Calculated properties

Formula  System  Method  Remark  Core-electron binding energy shift ΔCEBE of O 1s from the O mean in the defect-free film [eV]
amorphous InGaZnO4 of low density (5.53 g/cm³)  O atom (neighbours Ga at 1.83 Å (which has 4 O), Zn at 1.91 Å (4 O), Zn at 1.97 Å (4 O); 2.53 Å from the defect) at an O vacancy (charge 0; the missing O was bonded to 2 In and 2 Zn; nearest metals In at 1.6 Å, In at 1.9 Å, Zn at 2.4 Å, Zn at 3.1 Å and Ga at 3.6 Å)  LAK ΔSCF on r2SCAN geometries  not checked against measurements; a learned potential made the glass  -0.03